According to r²SCAN+rVV10, AlSeI (space group Pca21) has a mean electron mass of 0.98 m_e. At the r²SCAN+rVV10 level, RbIBr₄ (space group #15) shows a mean electron mass of 2.50 m_e. At the DFT (r2SCAN) level, Pb₂ZnF₆ (lead zinc fluoride) (space group #138) shows a mean electron mass of 0.79 m_e. At the r²SCAN+rVV10 level, InSb₃F₁₈ (space group #165) shows a mean electron mass of 0.76 m_e.